r²SCAN run on single indium vacancy near the interface of fully strained In0.5Ga0.5As on (001)-oriented InP, 8.1 Å inside the In0.5Ga0.5As layer from interface no. 1, 4-fold As coordination (remark: one site in one model; a metastable level in HSE06; the same calculation in HSE06 missed its lab check) finished: thermodynamic charge transition level ε(-1/-2) referenced to the In0.5Ga0.5As valence band maximum = 0.19 eV
TASK run on Ga_As near the interface of Al2O3-capped, cation-terminated In0.5Ga0.5As(001), interface 1 (Al2O3 on the upper cation-terminated (001) face of In0.5Ga0.5As), 2.6 Å into In0.5Ga0.5As, bonded to 2 Ga + 2 In (remark: one site in one model; one charge is only metastable; includes a wider rearrangement of the stack; not converged with the cell's size; its depth differs with its charge; the same calculation in HSE06 missed its lab check) finished: thermodynamic charge transition level ε(+1/0) referenced to the In0.5Ga0.5As valence band maximum = -0.24 eV